PBE0@PBE gives strontium gallate (Cc) a theoretical E_gap of 5.43 eV. Experimentally, SrGa2O4 (phase not stated) has an optical gap of 4.7 eV (optical absorption).